According to r2SCAN+rVV10, La3SbN in Cmmm has an average Bader volume of La of 24.8 Å³, an average Bader volume of Sb of 41.6 Å³ and an average Bader volume of N of 14.6 Å³.
According to r2SCAN, NbTiLaO$_{6}$ in C2, monoclinic has an average Bader volume of La of 18.4 Å³, an average Bader volume of Ti of 6.9 Å³, an average Bader volume of Nb of 9.0 Å³ and an average Bader volume of O of 14.0 Å³.
At the r2SCAN level, AuCuIr in P4/nmm, tetragonal shows an average Bader volume of Ir of 15.4 Å³, an average Bader volume of Cu of 10.7 Å³ and an average Bader volume of Au of 17.5 Å³.
At the r2SCAN+rVV10 level, C$_{8}$H$_{24}$As$_{6}$BiN$_{2}$RbS$_{12}$ in R$\bar{3}$, rhombohedral shows an average Bader volume of S of 30.0 Å³.
At the r2SCAN level, ZnPd$_{4}$Y$_{5}$ in P4/mmm, tetragonal shows an average Bader volume of Y of 15.9 Å³, an average Bader volume of Pd of 27.7 Å³ and an average Bader volume of Zn of 26.2 Å³.
At the r2SCAN+U level, Np$_{6}$KO$_{18}$ in P1, triclinic shows an average Bader volume of K of 22.6 Å³, an average Bader volume of Np of 14.9 Å³ and an average Bader volume of O of 16.6 Å³.
At the r2SCAN level, MnVB$_{4}$ in P6/mmm, hexagonal shows an average Bader volume of V of 8.0 Å³, an average Bader volume of Mn of 8.4 Å³ and an average Bader volume of B of 7.6 Å³.
According to r2SCAN+rVV10, C6H9ClN2O6P2 in P-1 has an average Bader volume of C of 9.7 Å³, an average Bader volume of H of 3.5 Å³, an average Bader volume of P of 3.5 Å³, an average Bader volume of O of 17.7 Å³, an average Bader volume of N of 12.8 Å³ and an average Bader volume of Cl of 26.8 Å³.